DFT results

We ran DFT-r2SCAN on Ag₂Se [C2/m, No. 12] and found that its mass density is 6.33 g/cm^3, its signed distance to the hull of all other phases (positive above) is 19 meV per atom and its cohesion energy is 2.87 eV per atom. In experiments on Ag2Se (P212121), the cohesive energy is 2.91 eV per atom (heats of formation). In experiments on Ag2Se (orthorhombic, P212121), the density is 8.2 g/cm³. We ran r²SCAN+rVV10 on GaSnTaS₅ [P3̄, No. 147] and found that its mass density is 5.09 g/cm^3, its signed distance to the hull of all other phases (positive above) is 55 meV per atom, its cohesion energy is 4.60 eV per atom and its DOS at EF is 0.19 per eV per atom. We ran DFT-r2SCAN on Pt₂GaB₂ [C2/m, No. 12] and found that its mass density is 13.19 g/cm^3, its signed distance to the hull of all other phases (positive above) is 91 meV per atom, its cohesion energy is 5.60 eV per atom and its DOS at EF is 0.24 per eV per atom. We ran DFT-r2SCAN on CuGe₂N₃ [Cmc2₁, No. 36] and found that its mass density is 6.19 g/cm^3 and its cohesion energy is 4.36 eV per atom. We ran DFT-r2SCAN on Sc₂In₃Ti₆S₁₆ [R3m, No. 160] and found that its mass density is 3.59 g/cm^3, its signed distance to the hull of all other phases (positive above) is 44 meV per atom and its cohesion energy is 4.83 eV per atom. When AgTiVO₅ [P2₁/m, No. 11] is calculated with DFT-r2SCAN, the mass density is 4.75 g/cm^3, the signed distance to the hull of all other phases (positive above) is 59 meV per atom and the cohesion energy is 5.65 eV per atom. When Cs4NaPbNS3 [P1] is calculated with DFT-r2SCAN, the mass density is 3.98 g/cm^3, the signed distance to the hull of all other phases (positive above) is 51 meV per atom and the cohesion energy is 3.02 eV per atom. We ran DFT-r2SCAN on Ca₂Cu₅N₃ [P1, No. 1] and found that its mass density is 5.57 g/cm^3, its signed distance to the hull of all other phases (positive above) is 43 meV per atom, its cohesion energy is 4.15 eV per atom and its DOS at EF is 0.18 per eV per atom. We ran r²SCAN+rVV10 on BiPtS₃ [P2₁/m, No. 11] and found that its mass density is 7.48 g/cm^3, its signed distance to the hull of all other phases (positive above) is 62 meV per atom and its cohesion energy is 3.98 eV per atom. We ran DFT-r2SCAN on Mg₂Fe₂O₅ [P3̄m1, No. 164] and found that its mass density is 4.06 g/cm^3, its signed distance to the hull of all other phases (positive above) is 90 meV per atom and its cohesion energy is 5.18 eV per atom. When CaAl₂Se₄ [R3̄m, No. 166] is calculated with DFT-r2SCAN, the mass density is 3.68 g/cm^3, the signed distance to the hull of all other phases (positive above) is 94 meV per atom and the cohesion energy is 4.08 eV per atom. We ran r²SCAN+rVV10 on Gd₃O₄ [Pnma, No. 62] and found that its mass density is 9.13 g/cm^3, its signed distance to the hull of all other phases (positive above) is 37 meV per atom and its cohesion energy is 7.02 eV per atom. We ran r²SCAN+U on Fe₂MoO₆ [Cm, No. 8] and found that its mass density is 4.09 g/cm^3. When Mg₂O [P2₁/m, No. 11] is calculated with DFT-r2SCAN, the mass density is 2.64 g/cm^3, the signed distance to the hull of all other phases (positive above) is 57 meV per atom, the cohesion energy is 4.01 eV per atom and the DOS at EF is 0.13 per eV per atom. When Ni₃Fe₅AlCr₃O₁₅N [Cm, No. 8] is calculated with DFT-r2SCAN, the mass density is 5.27 g/cm^3, the signed distance to the hull of all other phases (positive above) is 17 meV per atom and the cohesion energy is 5.36 eV per atom. We ran r²SCAN+rVV10 on BiTa₂S₇ [P2₁/m, No. 11] and found that its mass density is 5.98 g/cm^3, its signed distance to the hull of all other phases (positive above) is 78 meV per atom, its cohesion energy is 4.87 eV per atom and its DOS at EF is 0.21 per eV per atom. When CaSb₂Se₃S [Pnma, No. 62] (spin-restricted) is calculated with r²SCAN+rVV10, the mass density is 4.67 g/cm^3 and the cohesion energy is 3.56 eV per atom. We ran r²SCAN+rVV10 on FeAs [I4/mmm, No. 139] and found that its mass density is 5.79 g/cm^3, its cohesion energy is 3.90 eV per atom and its DOS at EF is 0.485 per eV per atom. In experiments on FeAs (Pnma), the density is 7.83 g/cm³. We ran r²SCAN+rVV10 on NaZnBi [Pnma, No. 62] and found that its mass density is 6.61 g/cm^3, its signed distance to the hull of all other phases (positive above) is 11 meV per atom, its cohesion energy is 2.05 eV per atom and its DOS at EF is 0.00 per eV per atom. We ran r²SCAN+U on NiTiMoO₆ [P2₁/c, No. 14] and found that its mass density is 5.18 g/cm^3 and its signed distance to the hull of all other phases (positive above) is 26 meV per atom. When Ba₂CuZrN₃ [Pnma, No. 62] is calculated with DFT-r2SCAN, the mass density is 5.26 g/cm^3, the signed distance to the hull of all other phases (positive above) is 156 meV per atom and the cohesion energy is 4.93 eV per atom. We ran DFT-r2SCAN on Ti₂GeO₂ [C2/m, No. 12] and found that its mass density is 5.40 g/cm^3, its signed distance to the hull of all other phases (positive above) is 84 meV per atom, its cohesion energy is 6.00 eV per atom and its DOS at EF is 0.41 per eV per atom. When Ta₃AgSi [P2₁/m, No. 11] is calculated with DFT-r2SCAN, the mass density is 13.39 g/cm^3, the signed distance to the hull of all other phases (positive above) is 84 meV per atom, the cohesion energy is 6.58 eV per atom and the DOS at EF is 0.39 per eV per atom. When Au3Ga4Al2 [P-3m1] is calculated with DFT-r2SCAN, the mass density is 9.27 g/cm^3, the signed distance to the hull of all other phases (positive above) is 11 meV per atom, the cohesion energy is 3.49 eV per atom and the DOS at EF is 0.28 per eV per atom. When AlRuO₃ [Pc, No. 7] is calculated with DFT-r2SCAN, the mass density is 6.08 g/cm^3, the signed distance to the hull of all other phases (positive above) is 78 meV per atom, the cohesion energy is 5.80 eV per atom and the DOS at EF is 0.21 per eV per atom. We ran DFT-r2SCAN on Zn₃InGaN₄ [P6₃cm, No. 185] and found that its mass density is 6.48 g/cm^3, its signed distance to the hull of all other phases (positive above) is 51 meV per atom and its cohesion energy is 3.33 eV per atom. We ran DFT-r2SCAN on La₂Fe₃Sn₅ [Pmmm, No. 47] and found that its mass density is 7.28 g/cm^3, its signed distance to the hull of all other phases (positive above) is 52 meV per atom, its cohesion energy is 4.21 eV per atom and its DOS at EF is 0.42 per eV per atom. We ran DFT-r2SCAN on ZrO2 [P21/m] and found that its mass density is 5.77 g/cm^3 and its cohesion energy is 7.51 eV per atom. Experimentally, ZrO2 (phase not stated) has a density of 5.76 g/cm³ and a cohesive energy of 7.573 eV per atom (heats of formation). When Ba₃RhSe₅ [P1̄, No. 2] is calculated with DFT-r2SCAN, the mass density is 5.36 g/cm^3, the signed distance to the hull of all other phases (positive above) is 57 meV per atom, the cohesion energy is 4.39 eV per atom and the DOS at EF is 0.13 per eV per atom. We ran DFT-r2SCAN on Ca₂(C₂O₄)(O₂) [C2/m, No. 12] and found that its mass density is 2.40 g/cm^3, its signed distance to the hull of all other phases (positive above) is 472 meV per atom and its cohesion energy is 5.60 eV per atom. Measurements on Ca2(C2O4)(O2) (R-3c) find a cohesive energy of 5.916 eV per atom. Measurements on Ca2(C2O4)(O2) (calcite, R-3c) find a density of 2.72 g/cm³ (specific gravity). We ran DFT-r2SCAN on V₅CrGa₃N₃ [P31m, No. 157] and found that its mass density is 6.67 g/cm^3, its signed distance to the hull of all other phases (positive above) is 36 meV per atom, its cohesion energy is 4.94 eV per atom and its DOS at EF is 0.63 per eV per atom. We ran DFT-r2SCAN on ZnAl2SiO6 [Imma] and found that its mass density is 4.31 g/cm^3, its signed distance to the hull of all other phases (positive above) is 42 meV per atom and its cohesion energy is 5.93 eV per atom.